Simulation summary

Compound, Space group, Case, Method, Remark, Result
Fe-Co compound Fe7Co, P4/mmm, "(001) slab, top layer 2 Fe, then FeCo", DFT (r2SCAN), -, work function 3.7 eV
BaSi4O9, P-6c2, -, DFT (r2SCAN), -, volume 12 Å³/atom
La(CN2)F, Cmcm, "(010) surface, ending in F over La, 2 N and 2 C, from the bulk band edges", hybrid DFT (HSE06), -, electron affinity 2.8 eV
BS2, P21/c, "As on S's site, site 4e at 0.39 0.74 0.78", r2SCAN+rVV10 with HSE06 band edges, -, zero phonon line (hole capture at charge -1) 2.14 eV; relaxation energy (hole capture at charge -1) 0.15 eV; mean phonon energy (hole capture at charge -1) 87 meV; classical barrier to nonradiative capture (hole capture at charge -1) 6.50 eV; emission peak if radiative (hole capture at charge -1) 1.99 eV; emission width at 300 K (hole capture at charge -1) 0.28 eV
Cu2HgSiTeS3, Cm, lanthanum atom occupying a mercury lattice site, hybrid DFT (HSE06), -, transition level above valence band (+1/0) 1.20 eV; transition level below conduction band (+1/0) 0.01 eV
SrMg2As2, P-3m1, As vacancy, r2SCAN+rVV10 with HSE06 band edges, further charges may be stable, transition level above valence band (+2/+1) 0.31 eV; transition level below conduction band (+2/+1) 1.64 eV; transition level above valence band (+1/0) 1.92 eV; transition level below conduction band (+1/0) 0.03 eV
Ca3Cu2Zn2As4 (calcium copper zinc arsenide), P-3m1, "copper antisite on the zinc site, in the growth limit that most favours this defect", r2SCAN with HSE06 band edges, "Its formation energy is below zero at every Fermi level, so either the crystal takes up this defect in bulk, or a competing phase that would limit it isn't listed", formation energy with Fermi level in mid gap -0.59 eV
zincite (ZnO), -, nitrogen atom occupying an oxygen lattice site, hybrid DFT (HSE06), the host may rearrange around N_O(+3), metastable transition level above valence band (+3/+2) 0.79 eV; metastable transition level below conduction band (+3/+2) 1.74 eV
Ca6HfO8 (calcium hafnium oxide), Fm-3m, lithium atom occupying a calcium lattice site, r2SCAN with HSE06 band edges, further charges may be stable, transition level above valence band (0/-1) 1.15 eV; transition level below conduction band (0/-1) 4.70 eV
MgCo6P4, P-6m2, "(10-10) surface, ending in half a plane of Mg over 2 Co and, on the other side, ending in half a plane of Mg over Co", DFT (r2SCAN), -, mean surface energy 2.04 J/m²; mean tensile surface stress averaged over directions 1.6 N/m
KBH4, P42/nmc, "(110) slab, top layer 2 H, then KB", DFT (r2SCAN), -, tensile surface stress averaged over directions 0.3 N/m
NaPO3, P-1, "missing sodium atom, 2i site at (0.06, 0.25, 0.28), under the growth conditions most favorable for the defect", r2SCAN with HSE06 band edges, further charges may be stable, formation energy with Fermi level at valence band top (charge 0) 1.00 eV; formation energy with Fermi level at valence band top (charge -1) 3.24 eV
SrGaTaO5 (strontium gallium tantalum oxide), C2/c, "fluorine atom occupying an oxygen lattice site, Wyckoff 4e, x = 0, y = 0.06, z = 0.25", r2SCAN with HSE06 band edges, further charges may be stable, zero phonon line (hole capture at charge 0) 4.73 eV; relaxation energy (hole capture at charge 0) 1.02 eV; mean phonon energy (hole capture at charge 0) 82 meV; lower bound on the Huang Rhys factor (hole capture at charge 0) 12.5; classical barrier to nonradiative capture (hole capture at charge 0) 3.36 eV; emission peak if radiative (hole capture at charge 0) 3.71 eV
Mg2Si, Pnma, "(100) surface, ending in Mg over Mg and 2 Si", DFT (r2SCAN), -, tensile surface stress averaged over directions 0.4 N/m
AgInxGa1−xSe2 (x = 0.625), I-42d, disordered solid solution, hybrid DFT (HSE06), -, theoretical band gap with spin-orbit coupling 1.05 eV; theoretical gap bowing 0.13 eV
H-phase Ti2CS, -, "(10-11) slab, top layer S, then Ti and C", DFT (r2SCAN), -, work function 4.2 eV
titanite-type CaGe2O5, C2/c, "(110) slab, top layer O, then CaGeO, from the bulk band edges", DFT (r2SCAN), -, electron affinity 4.3 eV
Mg3CdTe4 (magnesium cadmium telluride), P-43m, nitrogen atom occupying a tellurium lattice site, r2SCAN+rVV10 with HSE06 band edges, further charges may be stable, unpaired electrons (charge 0) 1; unpaired electrons (charge -1) 0.00
Sc3Te (scandium telluride), Cmcm, "(001) slab, top layer Sc, then Sc", DFT (r2SCAN), -, work function 3.2 eV
LiSiB6, Cmce, "(110) surface, ending in B over B and LiSiB4", DFT (r2SCAN), -, work function 4.0 eV
Tl2Hg3S4 (thallium mercury sulfide), C2/c, "(100) slab, top layer TlS, then S, from the bulk band edges", r2SCAN+rVV10, -, electron affinity 3.8 eV
Ca-Mn-Al compound CaMn4Al8, I4/mmm, "(101) slab, top layer Al, then Mn2Al2 and, on the other side, top layer Al, then CaMn2Al2", DFT (r2SCAN), -, mean surface energy 1.47 J/m²; mean tensile surface stress averaged over directions 0.0 N/m
LaCo2AsN, Cmcm, "neutral N vacancy, N-rich", DFT (r2SCAN), -, unrelaxed formation energy 2.34 eV; change of net moment 0.6 μB
Ca2VO4Cl, Pbcm, interstitial hydrogen, hybrid DFT (HSE06), -, transition level above valence band (+1/0) 3.07 eV; transition level below conduction band (+1/0) 1.86 eV; transition level above valence band (0/-1) 4.68 eV; transition level below conduction band (0/-1) 0.25 eV
monoclinic Ga2O3, -, pair made of interstitial hydrogen and a beryllium atom occupying a gallium lattice site, DFT (r2SCAN), -, transition level above valence band (+1/0) -0.10 eV
V2S3 (vanadium sulfide), P21/m, "(10-1) slab, top layer S, then S and V, from the bulk band edges", hybrid DFT (HSE06), -, electron affinity 4.8 eV
Te2O3F2, P-1, "interstitial hydrogen, in the growth limit that most favours this defect", r2SCAN+rVV10 with HSE06 band edges, -, formation energy with Fermi level at valence band top (charge +1) -2.07 eV; formation energy with Fermi level at valence band top (charge 0) 1.28 eV; formation energy with Fermi level at valence band top (charge -1) 5.05 eV
La4Au3Ge (lanthanum gold germanide), Pmm2, "(011) slab, top layer a half layer of Au, then Au, La, La and Au", DFT (r2SCAN), -, work function 3.4 eV
bixbyite Lu2O3, -, fluorine atom occupying an oxygen lattice site, DD-RSH-CAM, further charges may be stable, transition level above valence band (+1/0) 6.18 eV; transition level below conduction band (+1/0) 0.65 eV; transition level above valence band (0/-1) 6.65 eV; transition level below conduction band (0/-1) 0.18 eV
TlHgPS4, P21/m, -, r2SCAN+rVV10, -, theoretical least direct gap 1.45 eV; theoretical band gap with spin-orbit coupling 1.34 eV
CsCl-type CsI, -, "neutral missing iodine atom, q=0, unpaired electrons: 1", RPA+ on HSE06's orbitals, this method missed its lab check, formation energy (against half a free I2 molecule) 4.26 eV
zinc-blende GaAs, -, phosphorus atom occupying a gallium lattice site, r2SCAN with HSE06 band edges, -, transition level above valence band (+2/+1) 0.49 eV; transition level below conduction band (+2/+1) 0.86 eV; transition level above valence band (+1/0) 0.85 eV; transition level below conduction band (+1/0) 0.50 eV